Crystal & Symmetry & System & Method & E_surf [J/m2] \\
\hline
Ba₂ZnAs₂ & No. 72 & (130) facet & r²SCAN+rVV10 & 0.62 \\
Hg₈Bi & No. 2 & (112̄) facet & r2SCAN & 0.24 \\